SevenNet-0 (machine-learned potential) run on B2Al2NP3 in P3m1 finished: formation enthalpy = -0.45 eV atom⁻¹
rVV10 run on Br3Fe2N3P2 in P1, triclinic finished: formation enthalpy = -0.08 eV atom⁻¹
BLYP run on TaZnAl2 in I4/mmm finished: formation enthalpy = -0.18 eV atom⁻¹
HSE run on BiCa2OSbSr2 in I4mm, tetragonal finished: formation enthalpy = -1.73 eV atom⁻¹
MACE-MPA-0 (machine-learned potential) run on Al2GeO6Zn in P-6m2, hexagonal finished: formation enthalpy = -2.11 eV atom⁻¹
PET-OMAD-S (machine-learned potential) run on As8Pb3SiZn4 in C2, monoclinic finished: formation enthalpy = 0.00 eV atom⁻¹
MACE-MPA-0 (machine-learned potential) run on Mg2Rh4Si3SnY2 in C2/m, monoclinic, P-1 atomic arrangement with 46% mixed pairs finished: formation enthalpy = -0.84 eV atom⁻¹
r²SCAN run on AsGeRu2Sr in Cm, monoclinic finished: formation enthalpy = -0.67 eV atom⁻¹
PET-OMat-S (machine-learned potential) run on Cr2NiSn3 in Cmmm, orthorhombic finished: formation enthalpy = 0.09 eV atom⁻¹
DFT-LDA run on KO6PbTi2 in C2/c, monoclinic (remark: doubtful: it includes the strain energy of another functional's geometry) finished: formation enthalpy = -2.67 eV atom⁻¹
BLYP run on Al5Ir2Ta in I4/mmm, tetragonal (remark: doubtful: it includes the strain energy of another functional's geometry) finished: formation enthalpy = -0.61 eV atom⁻¹
GGA-PBEsol run on Mg3S2Sn2Te3 in R3m, rhombohedral finished: formation enthalpy = -0.72 eV atom⁻¹